- orthorhombic titanium silicide (TiSi<sub>2</sub>) (Fddd, #70), one S atom captured by the Ti monovacancy: RPBE on rescaled r2SCAN geometries (remark: not checked against measurements) common logarithm of the vacancy content per matrix atom that puts half of the S in S–vacancy complexes at 100 °C -31.8, common logarithm of the vacancy content per matrix atom that puts half of the S in S–vacancy complexes at 400 °C -18.0, common logarithm of the vacancy content per matrix atom that puts half of the S in S–vacancy complexes at 800 °C -11.6
- RuAl (Pm-3m), S trapped at a vacancy of Ru: RPBE on rescaled r2SCAN geometries (remark: not checked against measurements) common logarithm of the vacancy content per matrix atom that puts half of the S in S–vacancy complexes at 100 °C -40.7, common logarithm of the vacancy content per matrix atom that puts half of the S in S–vacancy complexes at 400 °C -23.2, common logarithm of the vacancy content per matrix atom that puts half of the S in S–vacancy complexes at 800 °C -15.1
- tetragonal Ti-Al compound TiAl (P4/mmm, #123), one S atom captured by the Al monovacancy: PBEsol on rescaled r2SCAN geometries (remark: not checked against measurements; run without spin, though r2SCAN would give the crystal moments) common logarithm of the vacancy content per matrix atom that puts half of the S in S–vacancy complexes at 100 °C -42.5, common logarithm of the vacancy content per matrix atom that puts half of the S in S–vacancy complexes at 400 °C -24.4, common logarithm of the vacancy content per matrix atom that puts half of the S in S–vacancy complexes at 800 °C -16.0
- Al3Sc (Pm-3m), S trapped at a vacancy of Sc: PBEsol on rescaled r2SCAN geometries (remark: not checked against measurements) common logarithm of the vacancy content per matrix atom that puts half of the S in S–vacancy complexes at 100 °C -27.0, common logarithm of the vacancy content per matrix atom that puts half of the S in S–vacancy complexes at 400 °C -15.1, common logarithm of the vacancy content per matrix atom that puts half of the S in S–vacancy complexes at 800 °C -9.6
- cubic W (Im-3m, #229), one sulfur atom captured by a single vacancy: r2SCAN+rVV10 on rescaled r2SCAN geometries (remark: not checked against measurements) common logarithm of the vacancy content per matrix atom that puts half of the S in S–vacancy complexes at 100 °C -99.2, common logarithm of the vacancy content per matrix atom that puts half of the S in S–vacancy complexes at 400 °C -55.5, common logarithm of the vacancy content per matrix atom that puts half of the S in S–vacancy complexes at 800 °C -35.3
- cubic Mo (Im-3m, #229), one sulfur atom captured by a single vacancy: r²SCAN (remark: not checked against measurements) common logarithm of the vacancy content per matrix atom that puts half of the S in S–vacancy complexes at 100 °C -78.0, common logarithm of the vacancy content per matrix atom that puts half of the S in S–vacancy complexes at 400 °C -44.0, common logarithm of the vacancy content per matrix atom that puts half of the S in S–vacancy complexes at 800 °C -28.2
- CuAl2 (I4/mcm), S trapped at a vacancy of Cu: RPBE on rescaled r2SCAN geometries (remark: not checked against measurements) common logarithm of the vacancy content per matrix atom that puts half of the S in S–vacancy complexes at 100 °C -7.9, common logarithm of the vacancy content per matrix atom that puts half of the S in S–vacancy complexes at 400 °C -5.1, common logarithm of the vacancy content per matrix atom that puts half of the S in S–vacancy complexes at 800 °C -3.9
- Rh (Fm-3m), S trapped at a vacancy: PBEsol on rescaled r2SCAN geometries (remark: not checked against measurements) common logarithm of the vacancy content per matrix atom that puts half of the S in S–vacancy complexes at 100 °C -44.3, common logarithm of the vacancy content per matrix atom that puts half of the S in S–vacancy complexes at 400 °C -25.4, common logarithm of the vacancy content per matrix atom that puts half of the S in S–vacancy complexes at 800 °C -16.7